First-principles data

According to B2GP-PLYP-D3(BJ)//ωB97X-D3(BJ), the gas-phase dissociation InMe(NH2) → InMe + NH2 (remark: not checked against measurements) has a D_0 of 1.58 eV.
At the PBE0-D3(BJ)//ωB97X-D3(BJ) level, WHCl4 → WHCl3 + Cl (gas phase) (remark: not checked against measurements) shows a D_0 of 2.95 eV.
At the B2GP-PLYP-D3(BJ)//ωB97X-D3(BJ) level, the reaction CH2=NH(g) → HCNH(g) + H(g) (parent molecule: methanimine) (remark: not checked against measurements) shows a D_0 of 3.96 eV.
At the r2SCAN-D4//ωB97X-D3(BJ) level, the gas-phase dissociation AlH2(OiPr) → AlH2 + OiPr (remark: not checked against measurements) shows a D_0 of 4.73 eV.
According to ωB97M-V//ωB97X-D3(BJ), the gas-phase dissociation ZnEt(tBu) → ZnEt + tBu (remark: not checked against measurements) has a D_0 of 2.48 eV.
At the PBE0-D3(BJ)//ωB97X-D3(BJ) level, the gas-phase dissociation Si(OH)(OEt)2 → Si(OH)(OEt) + OEt (remark: not checked against measurements; a structure keeps a stray imaginary mode) shows a D_0 of 2.76 eV.
At the PBE0-D3(BJ)//ωB97X-D3(BJ) level, the gas-phase dissociation SiF → Si + F (remark: not checked against measurements) shows a D_0 of 5.94 eV.
At the ωB97M-V//ωB97X-D3(BJ) level, SiClBr → SiCl + Br (gas phase) (remark: not checked against measurements) shows a D_0 of 3.75 eV.
According to PBE0-D3(BJ)//ωB97X-D3(BJ), the gas-phase dissociation InMe(NCO) → InMe + NCO (remark: not checked against measurements) has a D_0 of 2.65 eV.
At the ωB97M-V//ωB97X-D3(BJ) level, the gas-phase dissociation Rh(C5Me5)(CO) → Rh(C5Me5) + CO (remark: not checked against measurements; far from the other functionals; a ground state's spin is unsure) shows a D_0 of 1.86 eV.
At the PBE0-D3(BJ)//ωB97X-D3(BJ) level, the gas-phase dissociation MoCpCl → MoCp + Cl (remark: not checked against measurements) shows a D_0 of 5.28 eV.
At the r2SCAN-D4//ωB97X-D3(BJ) level, the gas-phase dissociation AlMe2(tBu) → AlMe(tBu) + CH3 (remark: not checked against measurements) shows a D_0 of 3.23 eV.